Computed values

When the Ti + Mo system (two neutral atoms in free space) (lowest-energy electronic solution found, head-on encounter, energy as ECM) is calculated with scalar-relativistic r2SCAN (remark: not checked against measurements), the classical turning point at 300 eV is 0.800 Å, the classical turning point at 1000 eV is 0.580 Å and the classical turning point at 3000 eV is 0.3991 Å.
We ran scalar-relativistic ωB97M-V on an isolated pair of neutral Ga and Au atoms (lowest electronic state found, head-on collision, by centre-of-mass energy) (remark: not checked against measurements) and found that its classical turning point at 1000 eV is 0.673 Å and its classical turning point at 3000 eV is 0.497 Å.
We ran scalar-relativistic PBE0 on the Si + Ar system (two neutral atoms in free space) (lowest-energy electronic solution found, head-on encounter, energy as ECM) (remark: not checked against measurements) and found that its classical turning point at 1000 eV is 0.4271 Å and its classical turning point at 3000 eV is 0.2619 Å.
When an isolated pair of neutral Ar and Cr atoms (lowest electronic state found, head-on collision, by centre-of-mass energy) is calculated with scalar-relativistic ωB97M-V (remark: not checked against measurements), the classical turning point at 1 eV is 2.178 Å, the classical turning point at 3 eV is 1.845 Å, the classical turning point at 10 eV is 1.531 Å, the classical turning point at 30 eV is 1.243 Å, the classical turning point at 100 eV is 0.933 Å and the classical turning point at 300 eV is 0.705 Å.
When an isolated pair of neutral Ru and Tl atoms (lowest electronic state found, head-on collision, by centre-of-mass energy) is calculated with scalar-relativistic r2SCAN (remark: not checked against measurements; lacks spin-orbit coupling, which matters here), the classical turning point at 1 eV is 2.057 Å, the classical turning point at 3 eV is 1.954 Å, the classical turning point at 10 eV is 1.767 Å, the classical turning point at 30 eV is 1.533 Å and the classical turning point at 100 eV is 1.248 Å.
When the C + Sb system (two neutral atoms in free space) (lowest-energy electronic solution found, head-on encounter, energy as ECM) is calculated with scalar-relativistic ωB97M-V (remark: not checked against measurements), the classical turning point at 1000 eV is 0.4299 Å and the classical turning point at 3000 eV is 0.273 Å.
When the Na + Na system (two neutral atoms in free space) (lowest-energy electronic solution found, head-on encounter, energy as ECM) is calculated with scalar-relativistic PBE0 (remark: not checked against measurements), the classical turning point at 1000 eV is 0.3274 Å and the classical turning point at 3000 eV is 0.1954 Å.
We ran scalar-relativistic Hartree-Fock on an isolated pair of neutral O and Os atoms (lowest electronic state found, head-on collision, by centre-of-mass energy) (remark: not checked against measurements) and found that its classical turning point at 300 eV is 0.681 Å, its classical turning point at 1000 eV is 0.4831 Å and its classical turning point at 3000 eV is 0.328 Å.
We ran scalar-relativistic CCSD(T) on an isolated pair of neutral S and Hf atoms (lowest electronic state found, head-on collision, by centre-of-mass energy) (remark: not checked against measurements; lacks spin-orbit coupling, which matters here) and found that its classical turning point at 1 eV is 1.662 Å, its classical turning point at 3 eV is 1.617 Å, its classical turning point at 10 eV is 1.500 Å, its classical turning point at 30 eV is 1.315 Å and its classical turning point at 300 eV is 0.810 Å.
When the Ca + Se system (two neutral atoms in free space) (lowest-energy electronic solution found, head-on encounter, energy as ECM) is calculated with scalar-relativistic ωB97M-V (remark: not checked against measurements), the classical turning point at 1 eV is 1.883 Å, the classical turning point at 3 eV is 1.798 Å, the classical turning point at 10 eV is 1.610 Å, the classical turning point at 30 eV is 1.344 Å, the classical turning point at 100 eV is 1.045 Å and the classical turning point at 300 eV is 0.780 Å.
When an isolated pair of neutral O and Cl atoms (lowest electronic state found, head-on collision, by centre-of-mass energy) is calculated with scalar-relativistic LDA (remark: not checked against measurements), the classical turning point at 1000 eV is 0.3355 Å and the classical turning point at 3000 eV is 0.2045 Å.
We ran scalar-relativistic CCSD(T) on the Rb + Pd system (two neutral atoms in free space) (lowest-energy electronic solution found, head-on encounter, energy as ECM) (remark: not checked against measurements) and found that its classical turning point at 1 eV is 1.961 Å, its classical turning point at 3 eV is 1.831 Å, its classical turning point at 10 eV is 1.626 Å, its classical turning point at 30 eV is 1.401 Å, its classical turning point at 100 eV is 1.138 Å and its classical turning point at 300 eV is 0.909 Å.
We ran scalar-relativistic MP2 on the Al + Br system (two neutral atoms in free space) (lowest-energy electronic solution found, head-on encounter, energy as ECM) (remark: not checked against measurements) and found that its classical turning point at 1000 eV is 0.4889 Å and its classical turning point at 3000 eV is 0.3205 Å.
We ran scalar-relativistic ωB97M-V on the Ti + Co system (two neutral atoms in free space) (lowest-energy electronic solution found, head-on encounter, energy as ECM) (remark: not checked against measurements) and found that its classical turning point at 1 eV is 1.524 Å, its classical turning point at 3 eV is 1.422 Å, its classical turning point at 10 eV is 1.271 Å, its classical turning point at 30 eV is 1.101 Å, its classical turning point at 100 eV is 0.886 Å and its classical turning point at 300 eV is 0.692 Å.
We ran scalar-relativistic ωB97M-V on the O + Ne system (two neutral atoms in free space) (lowest-energy electronic solution found, head-on encounter, energy as ECM) (remark: not checked against measurements) and found that its classical turning point at 1000 eV is 0.2802 Å and its classical turning point at 3000 eV is 0.1554 Å.
We ran scalar-relativistic LDA on the Ne + Zn system (two neutral atoms in free space) (lowest-energy electronic solution found, head-on encounter, energy as ECM) (remark: not checked against measurements) and found that its classical turning point at 1 eV is 1.893 Å, its classical turning point at 3 eV is 1.601 Å, its classical turning point at 10 eV is 1.316 Å, its classical turning point at 30 eV is 1.087 Å, its classical turning point at 100 eV is 0.847 Å and its classical turning point at 300 eV is 0.621 Å.
When the Fe + Tc system (two neutral atoms in free space) (lowest-energy electronic solution found, head-on encounter, energy as ECM) is calculated with scalar-relativistic Hartree-Fock (remark: not checked against measurements), the classical turning point at 10 eV is 1.646 Å, the classical turning point at 30 eV is 1.285 Å, the classical turning point at 100 eV is 1.013 Å, the classical turning point at 300 eV is 0.800 Å, the classical turning point at 1000 eV is 0.599 Å and the classical turning point at 3000 eV is 0.4191 Å.
When the Ca + V system (two neutral atoms in free space) (lowest-energy electronic solution found, head-on encounter, energy as ECM) is calculated with scalar-relativistic r2SCAN (remark: not checked against measurements; r2SCAN's free V atom has a configuration that isn't the lowest in CCSD(T)), the classical turning point at 1 eV is 1.875 Å, the classical turning point at 3 eV is 1.696 Å, the classical turning point at 10 eV is 1.457 Å, the classical turning point at 30 eV is 1.210 Å, the classical turning point at 100 eV is 0.929 Å and the classical turning point at 300 eV is 0.704 Å.
We ran scalar-relativistic LDA on the Be + Kr system (two neutral atoms in free space) (lowest-energy electronic solution found, head-on encounter, energy as ECM) (remark: not checked against measurements) and found that its classical turning point at 1 eV is 2.074 Å, its classical turning point at 3 eV is 1.690 Å, its classical turning point at 10 eV is 1.349 Å, its classical turning point at 30 eV is 1.072 Å, its classical turning point at 100 eV is 0.767 Å and its classical turning point at 300 eV is 0.530 Å.
When an isolated pair of neutral Mo atoms (lowest electronic state found, head-on collision, by centre-of-mass energy) is calculated with scalar-relativistic LDA (remark: not checked against measurements), the classical turning point at 1 eV is 1.545 Å, the classical turning point at 3 eV is 1.513 Å, the classical turning point at 10 eV is 1.431 Å, the classical turning point at 30 eV is 1.299 Å, the classical turning point at 100 eV is 1.100 Å and the classical turning point at 300 eV is 0.899 Å.
When the V + Rh system (two neutral atoms in free space) (lowest-energy electronic solution found, head-on encounter, energy as ECM) is calculated with scalar-relativistic LDA (remark: not checked against measurements), the classical turning point at 1000 eV is 0.593 Å and the classical turning point at 3000 eV is 0.4107 Å.
We ran scalar-relativistic MP2 on the Sc + Cu system (two neutral atoms in free space) (lowest-energy electronic solution found, head-on encounter, energy as ECM) (remark: not checked against measurements) and found that its classical turning point at 1 eV is 1.813 Å, its classical turning point at 3 eV is 1.665 Å, its classical turning point at 300 eV is 0.709 Å, its classical turning point at 1000 eV is 0.514 Å and its classical turning point at 3000 eV is 0.349 Å.
When an isolated pair of neutral Nb atoms (lowest electronic state found, head-on collision, by centre-of-mass energy) is calculated with scalar-relativistic LDA (remark: not checked against measurements), the classical turning point at 1000 eV is 0.659 Å and the classical turning point at 3000 eV is 0.4698 Å.
When the Fe + Hg system (two neutral atoms in free space) (lowest-energy electronic solution found, head-on encounter, energy as ECM) is calculated with scalar-relativistic MP2 (remark: not checked against measurements; less sure, as one determinant describes the pair poorly), the classical turning point at 1 eV is 2.251 Å, the classical turning point at 3 eV is 1.982 Å, the classical turning point at 10 eV is 1.695 Å, the classical turning point at 30 eV is 1.429 Å and the classical turning point at 100 eV is 1.127 Å.
We ran scalar-relativistic ωB97M-V on the Mn + Y system (two neutral atoms in free space) (lowest-energy electronic solution found, head-on encounter, energy as ECM) (remark: not checked against measurements) and found that its classical turning point at 1000 eV is 0.582 Å and its classical turning point at 3000 eV is 0.4027 Å.
We ran scalar-relativistic Hartree-Fock on the C + Ca system (two neutral atoms in free space) (lowest-energy electronic solution found, head-on encounter, energy as ECM) (remark: not checked against measurements) and found that its classical turning point at 1000 eV is 0.3217 Å and its classical turning point at 3000 eV is 0.1925 Å.
When the Pt + Bi system (two neutral atoms in free space) (lowest-energy electronic solution found, head-on encounter, energy as ECM) is calculated with scalar-relativistic MP2 (remark: not checked against measurements), the classical turning point at 300 eV is 1.064 Å.
When an isolated pair of neutral V and Sr atoms (lowest electronic state found, head-on collision, by centre-of-mass energy) is calculated with scalar-relativistic Hartree-Fock (remark: not checked against measurements), the classical turning point at 3 eV is 2.233 Å, the classical turning point at 10 eV is 1.713 Å, the classical turning point at 30 eV is 1.381 Å, the classical turning point at 100 eV is 1.066 Å, the classical turning point at 300 eV is 0.815 Å and the classical turning point at 1000 eV is 0.572 Å.
We ran scalar-relativistic CCSD(T) on the B + C system (two neutral atoms in free space) (lowest-energy electronic solution found, head-on encounter, energy as ECM) (remark: not checked against measurements) and found that its classical turning point at 3000 eV is 0.0878 Å.
When the O + Ga system (two neutral atoms in free space) (lowest-energy electronic solution found, head-on encounter, energy as ECM) is calculated with scalar-relativistic CCSD(T) (remark: not checked against measurements), the classical turning point at 1 eV is 1.306 Å, the classical turning point at 3 eV is 1.261 Å, the classical turning point at 10 eV is 1.159 Å, the classical turning point at 30 eV is 1.008 Å, the classical turning point at 100 eV is 0.790 Å and the classical turning point at 300 eV is 0.579 Å.
We ran scalar-relativistic LDA on the C + Cr system (two neutral atoms in free space) (lowest-energy electronic solution found, head-on encounter, energy as ECM) (remark: not checked against measurements) and found that its classical turning point at 1 eV is 1.167 Å, its classical turning point at 3 eV is 1.125 Å, its classical turning point at 10 eV is 1.025 Å, its classical turning point at 30 eV is 0.882 Å, its classical turning point at 100 eV is 0.697 Å and its classical turning point at 300 eV is 0.520 Å.
We ran scalar-relativistic MP2 on the Ca + Rh system (two neutral atoms in free space) (lowest-energy electronic solution found, head-on encounter, energy as ECM) (remark: not checked against measurements; far from CCSD(T), as second order isn't enough) and found that its classical turning point at 3 eV is 1.549 Å and its classical turning point at 10 eV is 1.423 Å.